Q: What does PBEsol give for trigonal ordered Mg0.5Zn0.5O (P3m1) (at 4 GPa)?
A: The change in volume is -2.814 %.

Task: estimate the r²SCAN+rVV10 result for tetragonal LaCuOTe (lanthanum copper oxytelluride) (P4/nmm).
Answer: calculated band gap 1.50 eV
Measurements on it find a band gap of 2.4 eV (indirect).

Q: What does rev-vdW-DF2 give for orthorhombic ordered Sn0.5Ge0.5S (Pmc21)?
A: The mean electron mass is 0.33 electron masses.

Q: What does PBEsol give for monoclinic PdPt2NiSi4 (Pm) (+1.5% shear strain between [001] and [100])?
A: The density of states within about 0.2 eV of the Fermi level is 0.268 states/eV per atom, the energy relative to the unstrained cell is 1.092 meV/atom and the shear stress is 1.675 GPa.

Q: What does PBEsol give for tetragonal Li2TiWO6 (P4/m) (remark: doubtful)?
A: The mean electron mass is 0.48 electron masses.

Q: What does PBEsol+SOC give for orthorhombic barium fluoride (Pnma)?
A: The calculated band gap is 6.65 eV.
In experiments on BaF2 (Fm-3m), the band gap is 10.59 eV.

Task: estimate the r²SCAN result for monoclinic Sc2InAl3Mg3O12 (Cm).
Answer: shortest distance from O to its first shell of neighbours 1.846 Å and longest distance from O to its first shell of neighbours 2.187 Å

Task: estimate the r²SCAN result for orthorhombic In2AlAs3 (C2221).
Answer: hole mass (harmonic mean over directions) 0.204 m_e